The recoil ejection of AlCl from the surface of initially adsorbate-free Al(110) slab with Cl added at an areal density of 4.4 nm⁻² (kick along the outward normal to the group fragment of 1 Al and 1 Cl as a whole with ligands that it shared with its neighbours, which has 7 Al-Al, 1 Al-Cl and 1 Cl-Al bonds to the surface and whose Al lies 2.12 Å below the highest atom, 0.90 nm² cell at 0 K) was studied in r2SCAN molecular dynamics (remark: not checked against measurements), where its outward kinetic energy left to the fragment of 1 Al and 1 Cl once it has escaped (estimated after a recoil of 3.208 eV) equals 0.04 eV, its outward kinetic energy left to the fragment of 1 Al and 1 Cl once it has escaped (estimated after a recoil of 3.463 eV) equals 0.31 eV and its outward kinetic energy left to the fragment of 1 Al and 1 Cl once it has escaped (estimated after a recoil of 4.321 eV) equals 1.12 eV.